aqueous reaction Ti(OSiH₃)₂(OH)-OSiH₃ + F⁻ (Ti–O cleavage, Ti silicate cluster model), 3 additional explicit waters, etchant concentration 1 mol/L, via initial coordination of the entering group to the metal; ωB97M-V/C-PCM//B3LYP-D4 (remark: this method missed its lab check; the vibrations don't confirm a saddle; includes the metal's uptake of water; the metal may hold too few waters; forms with a further bridge, which can be much lower, were left out); TS3 free energy vs. free reactants (Ti-O bond rupture, 25 °C) 14.3 kJ mol⁻¹
Si nitride Si-N bond cleavage by OH⁻ (Si(OH)₃-NHSiH₃ cluster, aqueous phase), plus 2 explicit H2O, etchant conc. 1 M, proceeding associatively; DLPNO-CCSD(T)/CBS//B3LYP-D4 plus ωB97M-V/SMD solvation (remark: this method missed its lab check; in ωB97M-V/SMD it lies below a neighboring minimum, so is no barrier from that side); Gibbs energy ΔG at 25 °C of transition state 3 (silicon–nitrogen bond cleavage accompanied by hydrogen transfer) referenced to infinitely separated reactants 30.0 kJ mol⁻¹